First-principles data

| Crystal | Space group | System | Method | Result |
|---|---|---|---|---|
| K2Sn2AsSb | P3m1 | +1% uniaxial strain along [1-100] | DFT-PBE | energy relative to the unstrained cell 0.401 meV/atom; uniaxial stress, positive in tension 0.368 GPa |
| ScAlO3 (scandium orthoaluminate) | #8 | (100) biaxial strain, ε∥ = +2%, ε⊥ = 0 | SevenNet-l3i5+D3(BJ) (machine-learned potential) | energy relative to the unstrained cell 6.902 meV/atom; mean in-plane stress, positive in tension 4.982 GPa |
| Si2CN4 | #41 | (001) biaxial strain, ε∥ = +3.6%, ε⊥ = 0 | DFT-PBE | energy relative to the unstrained cell 46.59 meV/atom; mean in-plane stress, positive in tension 14.54 GPa |
| GaAlSe3 | #12 | (001) in-plane biaxial strain of +2% | PET-OMat-S (machine-learned potential) | energy relative to the unstrained cell 7.456 meV/atom; mean in-plane stress, positive in tension 2.473 GPa |
| NaY2ScS4 | #12 | under uniaxial strain of -1.5% in the [010] direction | PET-MAD-S 1.6 (machine-learned potential) | energy relative to the unstrained cell 1.276 meV/atom; uniaxial stress, positive in tension -1.371 GPa |
| Ba2SrTi3O9 | #65 | (001) in-plane biaxial strain of +1% | MACE-MPA-0 (machine-learned potential) | energy relative to the unstrained cell 2.475 meV/atom; mean in-plane stress, positive in tension 3.030 GPa |
| ordered Mg0.5Zn0.5O | #166 | +2.4% [11-20]/[1-100] shear strain | CHGNet 0.3.0 (machine-learned potential) | energy relative to the unstrained cell 1.260 meV/atom; shear stress 1.671 GPa |
| TaNbAsP | #44 | under uniaxial strain of +3% in the [100] direction | DFT-PBEsol | energy relative to the unstrained cell 10.53 meV/atom; uniaxial stress, positive in tension 6.940 GPa |